First-principles data

crystal & symmetry & functional & result \\
\hline
CdO6TaV & Cm, no. 8 & r2SCAN+rVV10 & V/N 12.4 Å^3/atom \\
Al2Pt2Y & I4/mmm, no. 139 & DFT (PBEsol) & volumetric mass density 9.73 g/cm^3; total DOS at the Fermi energy 0.53 per eV per atom \\
In5RhYb & P4/mmm, no. 123 & r2SCAN meta-GGA & room-temperature resistivity 13.0 μΩ cm \\
CuLi2S4V & P-42m, no. 111 & r2SCAN+rVV10 & magnetic moment 0.00 μB/atom \\